Computed values

compound	symmetry	case	functional	remark	result	experiment
rhombohedral Bi1 Fe2 O6 Ti1	R3	-0.75% uniaxial strain along [11-20]	DFT-PBE	doubtful: the cells may differ in a second way, such as a distortion that only some of them made, so their differences needn't come from the stated change	density of states within about 0.2 eV of the Fermi energy 0.588 states/eV per atom; degree of spin polarisation around E$_F$ -2.03 %; max. atomic spin moment m$_s$ 3.423 μB; E(ε) − E(0) -2.404 meV atom⁻¹; σ (uniaxial, tension positive) -0.833 GPa	-
body-centered cubic Ni	-	-	DFT-PBE	-	density of states within about 0.2 eV of the Fermi energy 1.642 states/eV per atom; mean Fermi velocity ⟨v$_F$⟩ 2.679 10⁵ m/s; degree of spin polarisation around E$_F$ -68.80 %; max. atomic spin moment m$_s$ 0.577 μB	Ni (fcc, Fm-3m): ordered moment 0.6 μB (for Ni, 0 K, neutron diffraction)
tetragonal O6 Os1 Tc1	P4/mmm	-	DFT-r2SCAN	-	density of states within about 0.2 eV of the Fermi energy 0.286 states/eV per atom	-
TaCuAl2	I4/mmm	-	DFT (LDA)	-	density of states within about 0.2 eV of the Fermi energy 1.155 states/eV per atom; mean Fermi velocity ⟨v$_F$⟩ 2.673 10⁵ m/s	-
rhombohedral Co1 Ir1	R-3m	-	DFT-r2SCAN	not the ground state	density of states within about 0.2 eV of the Fermi energy 1.179 states/eV per atom; mean Fermi velocity ⟨v$_F$⟩ 4.178 10⁵ m/s; degree of spin polarisation around E$_F$ -31.96 %; max. atomic spin moment m$_s$ 1.969 μB	-
rhombohedral Ni1 Ru1	R-3m	+3% biaxial strain in the (0001) plane	DFT (LDA)	-	density of states within about 0.2 eV of the Fermi energy 1.456 states/eV per atom; mean Fermi velocity ⟨v$_F$⟩ 3.530 10⁵ m/s	-
cubic Fe1 Ru2 Ta1	Fm-3m	-	revPBE	-	density of states within about 0.2 eV of the Fermi energy 0.517 states/eV per atom; mean Fermi velocity ⟨v$_F$⟩ 3.661 10⁵ m/s; degree of spin polarisation around E$_F$ -24.61 %; max. atomic spin moment m$_s$ 3.233 μB	-
NbSiC2	P3m1	+1% biaxial strain in the (0001) plane	DFT-r2SCAN	-	density of states within about 0.2 eV of the Fermi energy 0.304 states/eV per atom; E(ε) − E(0) 2.689 meV atom⁻¹; mean in-plane stress σ$_∥$ (positive = tensile) 3.661 GPa	-
orthorhombic Nb1 Si6 Ta2	C222	+0.8% biaxial strain in the (001) plane	DFT-PBE	-	density of states within about 0.2 eV of the Fermi energy 0.362 states/eV per atom; E(ε) − E(0) 2.241 meV atom⁻¹; mean in-plane stress σ$_∥$ (positive = tensile) 3.130 GPa	-
tetragonal ordered Rb$_{0.5}$Li$_{0.5}$Au	P4/mmm	at 8 GPa	DFT-r2SCAN	-	density of states within about 0.2 eV of the Fermi energy 0.207 states/eV per atom	-
rhombohedral Ga1 In1 Se3	R32	-	DFT-PBE	doubtful	density of states within about 0.2 eV of the Fermi energy 0.025 states/eV per atom	-
rhombohedral N2 V1 W1	R-3m	at 5 GPa	DFT-r2SCAN	doubtful	density of states within about 0.2 eV of the Fermi energy 0.751 states/eV per atom; mean Fermi velocity ⟨v$_F$⟩ 3.680 10⁵ m/s	-